First-principles data

Within PET-MAD-S 1.6 (machine-learned potential), Ba4Si3Ge9 (space group Cm) is found to have a Hill shear modulus of 17.02 GPa, a polycrystalline Young's modulus (Hill) of 41.50 GPa, a highest Gamma-point phonon wavenumber of the calculated cell of 332.0 cm⁻¹, a Voigt-Reuss-Hill Poisson ratio ν_VRH of 0.219, a vL (polycrystal) of 2.963 km/s and a polycrystalline transverse sound velocity of 1.777 km/s.

Within PET-MAD-S 1.6 (machine-learned potential), Ag4CuZn5 (space group P4/mmm) is found to have a Hill shear modulus of 26.14 GPa, a polycrystalline Young's modulus (Hill) of 71.75 GPa, an elastic constant C11 of 105.0 GPa, an elastic constant C12 of 85.01 GPa, an elastic constant C13 of 91.28 GPa and an elastic constant C33 of 98.88 GPa.